Computed values

Formula, Space group, Case, lab value, Functional, Remark, Result
ordered PbSnTe0.5S1.5, "P4/mmm, tetragonal", -, -, SevenNet-0 (machine-learned potential), -, volume 28.2 Å³/atom
Bi5SbS3Te6, "Cm, monoclinic", "two-dimensional (2D) nanosheet, 2L", -, rVV10, -, energy of cleavage 0.40 J/m^2
Ta5Mo4(100), "I4/mmm, tetragonal", t_film = 14.5 Å, -, HSE06, -, theoretical E_gap 0.00 eV
InCl3, -, "Y substituting for In in a sheet, 1 in 8", -, PBEsol, -, electron affinity 4.19 eV
Zn3InAlSe6, "R3, rhombohedral", "chlorine at the selenium position (next to 1 In and 3 Zn), on 1 of 18 sublattice sites", -, LDA, "doubtful: the moment doesn't fit the electron count, so bands are partly filled on this k-mesh", theoretical largest energy gap near the Fermi level 0.924 eV; theoretical occupied-unoccupied gap 0.000 eV
DyTiGe, -, "(001)-oriented slab, roughly 8 Å in thickness, outermost Dy sites occupied by Lu", -, LDA (VWN), -, "near-Fermi-level density of states (DOS, window half-width ≈ 0.2 eV) 0.765 states/eV per atom"
Fe4Rh5Zn(110), "P4/mmm, tetragonal", t_film = 8.4 Å, -, HSE06, -, "near-Fermi-level density of states (DOS, window half-width ≈ 0.2 eV) 0.266 states/eV per atom; degree of spin polarisation around EF -38.14 %; maximum local spin moment 3.692 μ_B"
KHI2, "I4/mcm, tetragonal", -, -, PET-OMat-S (machine-learned potential), -, bulk elastic modulus 9 GPa
AgIn2Ga9, "P4/mmm, tetragonal", "neutral indium vacancy defect, pure-element reservoirs, 24-atom supercell", -, MACE-MPA-0 (machine-learned potential), -, E_f 0.32 eV
Cr2Pd4AgAu, I4/mmm, -, -, HSE06, -, ΔHf -0.24 eV atom⁻¹
ordered In0.25Ga0.75Sb, "Pm, monoclinic", "silicon at the gallium position (site 2 of 3), on 1 of 12 sublattice sites", -, HSE06, -, theoretical occupied-unoccupied gap 0.000 eV
CaMgCu, "P31m, trigonal", "neutral magnesium vacancy defect, pure-element reservoirs, 27-atom supercell", -, LDA, doubtful: it includes the strain energy of another functional's geometry, E_f 1.25 eV
SrMgNiGa(11-20), "R3m, rhombohedral", t_film = 8.5 Å, -, SevenNet-l3i5 (machine-learned potential), -, surface energy γ 0.59 J/m^2
ordered PbHf0.5Ti0.5O3, "Cm, monoclinic", "neutral lead interstitial, pure-element reservoirs, 30-atom supercell", -, WC, doubtful: it includes the strain energy of another functional's geometry, E_f 6.12 eV
Ba2CdAsBi, Cmc21, "(100) surface, 7.1 Å film", -, HSE06, -, surface energy γ 0.63 J/m^2
Zn2HfO4, C2/m, "Ga substituting for Zn, 1 in 10", -, HSE06, doubtful: it includes the strain energy of another functional's geometry, substitution energy 1.41 eV
Pt2Sn5, -, "(10-11)-oriented slab, roughly 8 Å in thickness, outermost Sn sites occupied by Ga", -, r²SCAN, -, vacuum work function 4.25 eV
Ru2Rh2NiAl5, -, "(110)-oriented slab, ~8 Å thick", -, optB86b-vdW, -, vacuum work function 4.91 eV
Ta2CuAl5, "P4/mmm, tetragonal", "manganese at the copper position, on 1 of 4 sublattice sites", -, r2SCAN+rVV10, -, substitution energy -0.41 eV
TiVW(100), "P4/nmm, tetragonal", t_film = 9.3 Å, -, PBEsol, -, theoretical E_gap 0.00 eV
La3AlGa3, "Imm2, orthorhombic", -, -, PBEsol, -, volume 25.5 Å³/atom
LaNiO3, R-3c, "Li substituting for Ni, 1 in 8", -, HSE06, -, substitution energy -5.20 eV
Pu2Pt, "Pnma, orthorhombic", -, -, optPBE-vdW, doubtful: it includes the strain energy of another functional's geometry, ΔHf -0.71 eV atom⁻¹
Sc6AlN7(100), "C2/m, monoclinic", t_film = 9.8 Å, -, HSEsol, -, E_vac − E_VBM 4.12 eV
Li2NbF6(10-11), "P-31m, trigonal", t_film = 12.5 Å, -, PBEsol, -, surface energy γ 0.29 J/m^2
Ga4N3P, "Pmn21, orthorhombic", "neutral gallium vacancy defect (site 3 of 3), 32-atom supercell", -, r²SCAN, -, mean radial displacement of the defect's first coordination shell (positive outward) 0.309 angstrom; largest displacement magnitude among host-lattice atoms 0.375 angstrom
ordered Cd0.5Zn0.5Te, "P1, triclinic", "magnesium at the zinc position (site 3 of 4), on 1 of 8 sublattice sites", -, r²SCAN, -, cell parameter a 4.475 angstrom; b 8.653 angstrom; lattice parameter c 13.96 angstrom; mean dopant–neighbour distance over the 4 closest atoms 2.783 angstrom; change in cell volume per atom 1.094 %
Cu2InAlS2Se2, C2, -, -, HSE06, -, min. internuclear distance 2.282 angstrom
TiAlTa2C4, "P2/m, monoclinic", "neutral tantalum-on-titanium antisite, pure-element reservoirs, 32-atom supercell", -, r2SCAN-L, doubtful: it includes the strain energy of another functional's geometry, E_f 0.72 eV
ScRuIn, "P-62m, hexagonal", -, -, HSE06, -, "near-Fermi-level density of states (DOS, window half-width ≈ 0.2 eV) 0.605 states/eV per atom"
W2RuIr4Cu, "P3m1, trigonal", -, -, MACE-MPA-0 (machine-learned potential), -, lowest zone-center optical phonon frequency (negative if imaginary) 39.12 cm^-1
n = 2 Ruddlesden–Popper Sr3Ti2O7, -, "cadmium at the titanium position, on 1 of 8 sublattice sites", "undoped Sr3Ti2O7 (layered perovskite, I4/mmm): band gap = 3.2 eV", HSE06, doubtful, theoretical largest energy gap near the Fermi level 2.323 eV; total magnetization of the cell 0.500 μ_B; maximum local spin moment 0.522 μ_B